First-principles data

[DFT (r2SCAN)] Li2BiSe2Br (space group P-3m1): share of the other modes' expansion at 300 K that stiffening modes cancel, by r2SCAN = 0.0 %
[DFT (r2SCAN)] SrCu2S2 (space group I4/mmm): share of the other modes' expansion at 300 K that stiffening modes cancel, by r2SCAN = 0.0 %